Computed values

rev-vdW-DF2 predicts that O in place of one Cu atom in the top plane of the Cu(111) surface (O relaxes off the site) has a height h of O above the top atoms of the bare surface of 0.11 angstrom, an O displacement from the ideal lattice site of 1.00 angstrom, a shortest O–Cu distance of 1.89 angstrom, an O Bader charge of -0.97 e and a largest atomic displacement in the host lattice of 0.34 angstrom.
transition-state theory on ωB97M-V//r2SCAN+rVV10 (no better than guessing on published processes) gives the initial uptake of HfCl4 with no inhibitor on amorphous MoO3 slab model of molybdenum native oxide with 4.1 OH/nm² compared to an amorphous SiO2 slab with 4.1 OH/nm² (gas-phase precursor at a pressure of 10 Pa) (remark: r2SCAN+rVV10 missed its lab check on sticking probabilities; first steps on ideal surfaces, not a film's selectivity; one patch of a glass that a learned potential made; the slab has a lower form; this approach missed its lab check on selectivity) an orders of magnitude in uptake-rate ratio, oxidized Mo over SiO2, at 150 °C of -0.2, an orders of magnitude in uptake-rate ratio, oxidized Mo over SiO2, at 250 °C of -0.6 and an orders of magnitude in uptake-rate ratio, oxidized Mo over SiO2, at 350 °C of -1.1.
r2SCAN gives polar o-ZrO2 co-doped on the cation sublattice with Y (12.5%) and Mo (6.25%) (zero external stress, one Zr26Y4Mo2O64 SQS supercell, one domain, index 1 for the long axis and 3 for the polar axis, pointing along P relative to fluorite) (remark: not checked against measurements; uncertain, as one strain is very soft) a piezoelectric coefficient d33 of -3.1 pm/V, a piezoelectric coefficient d31 of -8.3 pm/V, a piezoelectric coefficient d32 of -3.0 pm/V, a piezoelectric coefficient d15 of -6.2 pm/V and a piezoelectric coefficient d24 of 8.5 pm/V.
B2GP-PLYP-D3(BJ)//ωB97X-D3(BJ) predicts that the electron-attachment-induced cleavage of vapor-phase BBrI2 into neutral BI2 and the atomic bromine anion (remark: not checked against measurements) has a thermodynamic threshold (T = 0 K) of 0.90 eV.